Calculated properties

Crystal & Space group & Case & Theory & Remark & Binding energy (of the most stable configuration found, positive if they attract) [eV] \\
\hline
cubic molybdenum (Mo) & #229 & Si_Mo-C_i pair, supercell with 108 lattice sites & RPBE on rescaled r2SCAN geometries & not checked against measurements; the interaction reaches far, so further shells and periodic images may matter & 0.575 \\